DD-RSH-CAM run on zinc-blende BP in F-43m, W on B's site finished: shortest W–P separation, defect charge +1 = 2.23 angstrom, W off-site displacement, q = +1 = 0.16 angstrom, shortest W–P separation, defect charge 0 = 2.21 angstrom, W off-site displacement, q = 0 = 0.09 angstrom
DD-RSH-CAM run on In4AsP3 in P-43m, interstitial W, an ordered alloy finished: shortest W–P separation, defect charge +4 = 2.37 angstrom, shortest W–P separation, defect charge +3 = 2.40 angstrom, shortest W–P separation, defect charge +2 = 2.44 angstrom, shortest W–P separation, defect charge +1 = 2.52 angstrom